Computed values

Task: estimate the r²SCAN+rVV10 result for the (211) surface of LiScAl2 [P4/mmm].
Answer: E_surf 1.44 J/m2

Q: What does HSE06 give for SrCaMn2Bi2H2 [P3m1]?
A: The E_form is -0.51 eV/atom.

Task: estimate the r2SCAN result for Ba4SrO4 [I4mm].
Answer: magnetization M 0.00 Bohr magnetons per atom

Q: What does r²SCAN's bands fitted to HSE06's (with spin-orbit coupling) give for HfTeS [C2/m, No. 12] (temperature: 300, bands: hse06, doping: 20)?
A: The signed HSE06+SOC energy gap of the underlying bands (negative = overlap) is -0.09 eV.

Q: What does r²SCAN+rVV10 give for the (121) face of GaLiGeSe4 [I-4, No. 82]?
A: The E_surf is 0.65 J/m2.

Q: What does r2SCAN give for TaSe3 [P21/m, No. 11]?
A: The light transmittance τ_v of a layer of thickness 10 nm under daylight illumination is 25 %, the −ε_1/ε_2 at 633 nm is 0.00, the R(633 nm) is 41 % and the 633 nm reflectivity contrast between light polarizations is 26 points.

Task: estimate the r2SCAN result for Pd6ThO8 [Fm-3m].
Answer: E_form -1.27 eV/atom

Task: estimate the r²SCAN, of the electrons alone, at long wavelengths result for ordered Ga0.5Al0.5F3 [R-3, No. 148].
Answer: birefringence 0.004 and refraction index 1.438

Task: estimate the linear response in PBEsol result for MoNb2Se [P4/nmm, No. 129].
Answer: electron-phonon coupling constant λ 0.81

Q: What does Boltzmann equation in PET-MAD, on a structure that the potential relaxed and DFT didn't give for SnCdAgLiSe4 [I-4, No. 82] (temperature: 300)?
A: The ratio of coherences' conductivity κ_C to total lattice thermal conductivity at 300 K (Boltzmann equation, machine-learned force field) is 5.47 %, the 4-phonon scattering normalised by total scattering for heat-transporting modes at 300 K (phonon Boltzmann equation, MLFF) is 28.7 %, the cutoff MFP giving half of the total lattice thermal conductivity at 300 K by the BTE with a machine-learned force field is 43.9 nm, the MLIP lattice thermal conductivity in the a direction at 300 K from the phonon BTE is 1.39 W m-1 K-1, the κ_L along b at 300 K (BTE, MLIP) is 1.39 W m-1 K-1 and the κ_L along c at 300 K (MLIP-BTE) is 1.24 W m-1 K-1.

Q: What does r²SCAN+U give for orthorhombic FeYO3 [Pnma, No. 62]?
A: The magnetization M is 0.00 Bohr magnetons per atom.

Q: What does r2SCAN give for the (001) face of Al4Ag4Ba [I422, No. 97]?
A: The E_surf is 0.83 J/m2.